First-principles data

According to DFT (LDA), Au substituting for Ni (site 5 of 5) in Pt3Ni5Si8 (Pm) (1 in 10) (remark: doubtful: it includes the strain energy of another functional's geometry) has a ΔE_sub of 1.7 eV.